Computed values

Within HSE12s, neutral V_Ir (site 3 of 3) in GaIr4Y2Ge3 (P-4m2) (30 atoms per supercell) is found to have an electronic density of states near the Fermi level (within about 0.4 eV) of 0.381 states/eV per atom.
V3WRu2 (Cmmm) was studied in PBEsol, where its cell volume per atom equals 13.5 Å^3/atom.
Within PBEsol, NaPoSeS (F222) is found to have a cell volume per atom of 25.0 Å^3/atom.
Re substituting for Mo in MoN (P3m1) (1 in 18) was studied in PBEsol, where its energy of substitution equals 1.95 eV.
Within PET-OMAD-S (machine-learned potential), CuTiSb (I4/mmm) is found to have a formation enthalpy of -0.29 eV per atom.
Within SCAN, Mo_Fe in Al5FeSc (P4/mmm) (on 1 of 4 sublattice sites) (remark: doubtful: it includes the strain energy of another functional's geometry) is found to have an energy of substitution of 1.35 eV.
an Al3RhNb2(10-10) slab (P63/mmc) (13.5 Å thick layer) was studied in HSE12, where its electronic density of states near the Fermi level (within about 0.2 eV) equals 0.309 states/eV per atom.
a Zn2BaSi2(100) slab (I4/mmm) (8.9 Å thick layer) was studied in HSE06 (remark: doubtful: it includes the strain energy of another functional's geometry), where its γ_surf equals 0.81 J/m².
Neutral Te_Ti (site 1 of 2) in Ti3NTe (Cmcm) (30 atoms per supercell) was studied in optPBE-vdW, where its electronic density of states near the Fermi level (within about 0.4 eV) equals 0.684 states/eV per atom.
Within r2SCAN, Rh_Mg in cubic magnesium germanide (dopant: Rh, 3.12%) (remark: doubtful) is found to have a calculated maximum gap around the Fermi energy of 0.325 eV. In experiments on undoped Mg2Ge (antifluorite, Fm-3m), the band gap is 0.54 eV (298 K).
Within HSE06, Ir_Si in naquite (iron monosilicide) (dopant: Ir, 12.5%) (remark: doubtful: the moment doesn't fit the electron count, so bands are partly filled on this k-mesh) is found to have a calculated HOMO-LUMO gap of 0.000 eV, a M_tot per cell of 15.74 Bohr magnetons and a maximum local spin moment of 2.560 Bohr magnetons.
Within AM05, neutral Se_Cu in Cu3Ba4O6Se (Im-3m) (28 atoms per supercell) is found to have an electronic density of states near the Fermi level (within about 0.4 eV) of 0.185 states/eV per atom.